Computed values

r²SCAN predicts that Va_Pt⁰ (site 4 of 4) in Pt₉AgCu₂ in P4/mmm, tetragonal (48-atom cell) has a density of states within about 0.4 eV of the Fermi level of 0.806 states/eV per atom.
MACE-MPA-0 (machine-learned potential) predicts that Sc4SiGe3 in Cm has a volume of 18.9 Å³/atom.
HSE06 gives Br substituting for S (next to 3 Mo) in WMoS2Te2 in R3m (1 in 8) a theoretical widest gap near the Fermi level of 0.471 eV and a theoretical gap between filled and empty levels of 0.000 eV.
PET-OMat-S (machine-learned potential) predicts that a neutral Co vacancy in CoCu6Al in P4/mmm (32-atom cell, from the pure elements) has a formation energy of 0.61 eV.
GGA-PBEsol predicts that Va_Se⁰ in Ta₄CuTe₄Se₄ in F-43m, cubic (52-atom cell, from the pure elements) has a formation energy of 3.68 eV.
r²SCAN gives Scᵢ⁰ in Sc₆PtBi₂ in P31m, trigonal (27-atom cell) a largest shift of a host atom of 0.735 Å.
BEEF-vdW predicts that Cd10SSe5Te4 in P1 has a theoretical gap between filled and empty levels of 0.179 eV.
GGA-PBEsol predicts that Pb₄Ti₂ZrSnO₁₂ in Fmm2, orthorhombic (remark: doubtful: the cell and its end members may not have kept one structure) has an energy of mixing from Pb2TiSnO6 and Pb2TiZrO6 in the Pmm2 structure of -8.396 meV/atom.
HSEsol gives a (110) surface slab of PtAuGa₂ (about 9 Å thick (on the ordered crystal's own axes)) a density of states within about 0.2 eV of the Fermi level of 0.244 states/eV per atom.
MVS gives the (100) surface of Cr3Al4 in I4/mmm (4.5 Å film) (remark: doubtful) a work function of 3.78 eV.
HSE06 gives Mg₃Pd₃In in R-3m, rhombohedral a density of states within about 0.4 eV of the Fermi level of 0.290 states/eV per atom.
WC predicts that W_V in sulvanite-type Cu₃VTe₄ (1 in 4) has a net spin moment of the cell of 1 μB and a largest spin moment on one atom of 0.423 μB.
HSE06 predicts that SrNiGe₃ in I4mm, tetragonal (remark: doubtful: it includes the strain energy of another functional's geometry) has a formation energy of -0.45 eV/atom.
HSE06 gives a neutral In-on-Sc antisite in Sc2Pt2In in P4/mbm (30-atom cell) a density of states within about 0.4 eV of the Fermi level of 0.469 states/eV per atom.
optB88-vdW predicts that NaAlSe₂ in C2/m, monoclinic has a mean electron effective mass of 0.27 m_e.
GGA-PBEsol predicts that Hf₂Ti₃Si₄ in P2₁/c, monoclinic has a formation energy of -0.95 eV/atom.
GGA-PBEsol predicts that Nb substituting for In in InSiTe3 in P-31m (1 in 6) has a theoretical gap between filled and empty levels of 0.000 eV.
LDA gives Ir_Cr in C40 CrSi₂ in P6₂22, hexagonal (1 in 9) a theoretical gap between filled and empty levels of 0.000 eV.
HSE06 predicts that a Ti₄C₃O(11-20) slab in R-3m, rhombohedral (7.6 Å film) has a theoretical band gap of 0.00 eV.
HSE06 predicts that a neutral Al vacancy in Ag5Al4 in I4/mmm (27-atom cell) has a density of states within about 0.4 eV of the Fermi level of 0.270 states/eV per atom.
DSH predicts that Sn_W in WO₃ in P-42₁m, tetragonal (1 in 8) has a theoretical gap between filled and empty levels of 1.507 eV and a largest spin moment on one atom of 0.676 μB.
r²SCAN gives Re_Zn in wurtzite ZnSe in P6₃mc, hexagonal (1 in 24) a substitution energy of 5.30 eV.
GGA-PBEsol predicts that N substituting for O (site 3 of 3) in Mg3Pb3P2TeO14 in P321 (1 in 28) has a substitution energy of 4.93 eV.
HISS predicts that TiIrAl₅ in P4/mmm, tetragonal has a density of states within about 0.4 eV of the Fermi level of 0.292 states/eV per atom.
r²SCAN predicts that a neutral Ga vacancy in Sc2CuGa2 in P4/mbm (30-atom cell) has a mean outward shift of the defect site's first shell of neighbours of -0.023 Å and a largest shift of a host atom of 0.475 Å.
HSE06 predicts that the (001) surface of FePd3Au in C2/c (9.0 Å film) has a net magnetic moment of 0.81 μB/atom.
r²SCAN gives LaAu₂ZnGa in F222, orthorhombic a bulk modulus of 98 GPa.
HSE06 predicts that a neutral P vacancy (next to 4 Nb and 2 Ta) in TaNbAsP in Pc (32-atom cell, from the pure elements) (remark: doubtful: it includes the strain energy of another functional's geometry) has a formation energy of 5.04 eV.
HSE06 gives K₄Pt₂Te₃Se in Cm, monoclinic a mean distance from Te to its 2 nearest neighbours of 2.635 Å and a mean distance from Se to its 2 nearest neighbours of 2.511 Å.
HSE06 predicts that NiSi in C2/m has a density of states within about 0.2 eV of the Fermi level of 0.227 states/eV per atom and a mean Fermi velocity of 8.911 10⁵ m/s.
r2SCAN+D3(BJ)-ATM gives a two-dimensional (2D) nanosheet of In₂S₃ in Cmc2₁, orthorhombic (2 layers) a hole mass (harmonic mean over directions) of 1.821 m_e.
GGA-PBEsol predicts that Ag_Ti in B11 TiAu (1 in 16) has a density of states within about 0.4 eV of the Fermi level of 0.718 states/eV per atom.